DFT results

| compound | case | method | remark | formation energy (charge +6, Fermi level at VBM) [eV] | formation energy (charge +5, Fermi level at VBM) [eV] | formation energy (charge +4, Fermi level at VBM) [eV] | defect formation energy with EF halfway between the VBM and CBM [eV] |
|---|---|---|---|---|---|---|---|
| bixbyite Dy2O3 | Si_{O} center, for atomic reservoirs at Δμ(Si) = 0 eV and Δμ(O) = 0 eV, zero being the pure element | r2SCAN with HSE06 band edges | an unsure finite-size correction; the guest's 4f shell is frozen; not checked against measurements | -8.91 | -6.86 | -4.76 | 6.14 |